With ωB97M-V/SMD//B3LYP-D4 with no outer waters, we obtain for aqueous-phase [Ru(C6H5N3)2(H2O)4]3+ (octahedral, doublet, ligand bound by 2 ring N, protonated at ring N ×2; ligand, in any protonation state: benzotriazole) a lowest Wiberg bond order from Ru to the ligand's ring N of 0.51, a highest Wiberg bond order from Ru to the ligand's ring N of 0.52, a lowest Ru–OH2 Wiberg bond index of 0.32 and a highest Wiberg bond index (WBI) between Ru and a coordinated water molecule of 0.36.